Calculated properties

compound; symmetry; case; method; remark; result; lab value
chalcopyrite CuInTe2; -; -; DD-RSH-CAM with spin-orbit coupling; -; offset of the lowest direct gap above the band gap calculated with DD-RSH-CAM 0.00 eV; -
(10-11)-oriented trigonal Ag2Cu2Te3I2 surface; P-3m1; -; r2SCAN+rVV10; perhaps lowered by a distortion; E_surf 0.2 J/m²; -
Ti2Pd5; C2/c; neutral Ti vacancy; r²SCAN; -; change in net magnetic moment per vacancy 0.00 μB; -
cubic MnFeSb; F-43m; -; r²SCAN; -; B0 84 GPa; -
orthorhombic NaSr2SbO4; Pmn2_1; -; r²SCAN; -; B0 67 GPa; -
tetragonal Fe2Co; P4/mmm; -; r²SCAN; -; "volumetric mass density 8.23 g/cm3; E_compound − E_competing phases 1 meV atom⁻¹; crystal binding energy relative to isolated atoms 4.85 eV/atom; Fermi-level density of states 0.38 per eV per atom"; -
Fe2MnSi; Fm-3m; -; r²SCAN; -; formation energy per atom -0.2 eV/atom; -
(3-1-21)-oriented rhombohedral Th3Pt4 surface; R-3; -; r²SCAN; perhaps lowered by a distortion; E_surf 1.3 J/m²; -
Cu2ThTi2O7; Cmcm; -; HSE; -; "calculated Eg (direct) 1.88 eV; calculated band gap in the presence of spin-orbit coupling 1.88 eV; volumetric mass density 6.29 g/cm3; E_compound − E_competing phases 50 meV atom⁻¹"; -
half-Heusler ZrRuTe; -; -; r2SCAN+rVV10; -; "volumetric mass density 8.61 g/cm3; E_compound − E_competing phases -61 meV atom⁻¹; crystal binding energy relative to isolated atoms 5.89 eV/atom"; -
rhombohedral Cu19Sn20I; R-3m; -; r2SCAN+rVV10; -; formation energy per atom 0.0 eV/atom; -
(211)-oriented tetragonal Hg6Ga2Se9 surface; P-4n2; -; r²SCAN; -; E_surf 0.3 J/m²; -
cubic Zn4B6O13; I-43m; -; a calculation of effective masses (r2SCAN on HSE06's structure, without spin-orbit coupling); -; "energy separation between the CBM and the opposite-spin conduction band edge 0.00 eV; splitting between the lowest and next conduction bands at the conduction band minimum 3.92 eV; minimum splitting between the top two valence bands near the VBM 0.00 eV; minimum eigenvalue of the hole effective-mass tensor 4.60 m_0; mh* along the heaviest direction 4.60 m_0; energy separation between the VBM and the opposite-spin valence band edge 0.00 eV"; -
barium tetragermanate-type BaSi4O9; P321; -; HSE; -; "calculated Eg (direct) 6.45 eV; calculated band gap in the presence of spin-orbit coupling 6.45 eV"; -
Li2ZnGeS4; Pc; -; an optimally tuned hybrid with spin-orbit coupling; -; calculated bandgap 4.8 eV; band gap 3.49 eV (β, monoclinic)
CdI2-type GeI2; P-3m1; (0001) surface; r2SCAN+rVV10; -; E_surf 0.1 J/m²; -